SrZrFe4 (space group F-43m, No. 216), under 12 GPa pressure by revPBE -> Fermi-level density of states 0.959 states/eV per atom, degree of spin polarisation around E_F -0.76 %, highest spin moment of any atom 1.774 μB
Ti2Se3Te (space group P3m1), on the lattice of Mo2Se3Te by r2SCAN+rVV10 -> Fermi-level density of states 0.555 states/eV per atom
La2TiGaO6 (space group P4/mmm) by PBEsol+U -> Fermi-level density of states 0.298 states/eV per atom, highest spin moment of any atom 0.610 μB
VMoSe3S (space group P3m1, No. 156) by r2SCAN+rVV10 -> Fermi-level density of states 0.076 states/eV per atom, degree of spin polarisation around E_F -44.94 %, highest spin moment of any atom 1.060 μB
ZrNbC2 (space group R-3m, No. 166) by GGA-PBEsol -> Fermi-level density of states 0.324 states/eV per atom, ⟨v_F⟩ 6.834 10⁵ m/s
PdAuSn8 (space group C222, No. 21), under 2 GPa pressure by r²SCAN (remark: doubtful) -> Fermi-level density of states 0.409 states/eV per atom
Pd2AuAg (space group C2/m, No. 12), under 10 GPa pressure by vdW-DF-cx -> Fermi-level density of states 0.508 states/eV per atom, ⟨v_F⟩ 5.804 10⁵ m/s
VC (space group P63/mmc, No. 194), atoms initially in the NiAs-type arrangement by DFT-LDA -> Fermi-level density of states 0.769 states/eV per atom, ⟨v_F⟩ 2.780 10⁵ m/s, total energy with respect to the NaCl-type structure 270.7 meV/atom
hexagonal WC by GGA-PBEsol -> Fermi-level density of states 0.147 states/eV per atom
Ni2AgSn (space group Fm-3m, No. 225) by r²SCAN -> Fermi-level density of states 0.528 states/eV per atom, ⟨v_F⟩ 6.663 10⁵ m/s, G_H 35.55 GPa, polycrystalline Young's modulus (Hill) 98.91 GPa, second-order elastic constant C11 164.6 GPa, second-order elastic constant C12 144.6 GPa
CdGeS2 (space group I4/mcm), +2.25% uniaxial strain along [001], other dimensions held by PBE+D3(BJ) -> Fermi-level density of states 0.372 states/eV per atom, energy relative to the unstrained structure 3.998 meV/atom, axial stress under uniaxial loading (tensile positive) 2.298 GPa
ordered Ba0.5Sr0.5TaO3 (space group P4/mmm, No. 123), -0.8% strain applied along the [100] axis by GGA-PBEsol (remark: doubtful: the k-mesh, or the interpolation on it, may be too coarse) -> Fermi-level density of states 0.242 states/eV per atom
NiS (space group Fm-3m, No. 225), +1% (001) biaxial strain by WC -> Fermi-level density of states 0.662 states/eV per atom, ⟨v_F⟩ 6.867 10⁵ m/s
hexagonal MgB2, +3% strain applied along the [1-100] axis by GGA-PBE -> Fermi-level density of states 0.236 states/eV per atom, ⟨v_F⟩ 8.414 10⁵ m/s, energy relative to the unstrained structure 10.32 meV/atom, axial stress under uniaxial loading (tensile positive) 11.58 GPa
PdNi3Ge4 (space group Pm, No. 6), under 5 GPa pressure by GGA-PBE -> Fermi-level density of states 0.259 states/eV per atom
MgCrO2 (space group R-3m) by GGA-PBE (remark: not the ground state) -> Fermi-level density of states 0.647 states/eV per atom, ⟨v_F⟩ 2.616 10⁵ m/s, degree of spin polarisation around E_F 23.18 %, highest spin moment of any atom 2.447 μB
PdAg (space group P-6m2, No. 187), using the AuAg cell parameters by GGA-PBE -> Fermi-level density of states 0.571 states/eV per atom, ⟨v_F⟩ 5.559 10⁵ m/s
ReMoS2Se2 (space group P3m1, No. 156) by SCAN -> Fermi-level density of states 0.486 states/eV per atom
GeBiGaSe4 (space group I-4m2) by DFT-LDA -> Fermi-level density of states 0.355 states/eV per atom
Pd (space group Fm-3m, No. 225) by r²SCAN -> Fermi-level density of states 2.275 states/eV per atom, ⟨v_F⟩ 2.749 10⁵ m/s
Pb2CGe (space group R3m, No. 160), [0001]–[1-100] shear strain: +3.6% by PBE+D3 -> Fermi-level density of states 0.240 states/eV per atom, energy relative to the unstrained structure 2.255 meV/atom, shearing stress 0.754 GPa
NbMoS4 (space group P-6m2, No. 187), +1% (0001) biaxial strain by WC -> Fermi-level density of states 0.443 states/eV per atom
rocksalt HfC (space group Fm-3m, No. 225) by GGA-PBE -> Fermi-level density of states 0.140 states/eV per atom
ordered Sn0.5Ge0.5 (space group C2/m, No. 12) by GGA-PBEsol -> Fermi-level density of states 0.474 states/eV per atom
AuSbS2 (space group C2/m, No. 12), under 1.5 GPa pressure by GGA-PBE -> Fermi-level density of states 0.232 states/eV per atom, ⟨v_F⟩ 7.951 10⁵ m/s
1T-TiSSe (space group P3m1, No. 156) by revPBE -> Fermi-level density of states 0.202 states/eV per atom, ⟨v_F⟩ 2.926 10⁵ m/s
ScZn3Ag4 (space group Im-3m) by vdW-DF2 -> Fermi-level density of states 0.541 states/eV per atom
Pb2TiVS6 (space group Pmm2, No. 25) by DFT-LDA -> Fermi-level density of states 0.324 states/eV per atom, degree of spin polarisation around E_F 73.48 %, highest spin moment of any atom 0.683 μB
rocksalt TiN, +1% strain applied along the [001] axis by GGA-PBEsol -> Fermi-level density of states 0.411 states/eV per atom, ⟨v_F⟩ 7.276 10⁵ m/s, energy relative to the unstrained structure 1.723 meV/atom, axial stress under uniaxial loading (tensile positive) 5.940 GPa
CuBiH4 (space group Cmmm, No. 65) by GGA-PBE -> Fermi-level density of states 0.207 states/eV per atom
cubic SrNbO3, +2.4% (001) biaxial strain by SCAN (remark: doubtful: the k-mesh, or the interpolation on it, may be too coarse) -> Fermi-level density of states 0.263 states/eV per atom
AuAgHg2 (space group Pmm2) by GGA-PBEsol -> Fermi-level density of states 0.336 states/eV per atom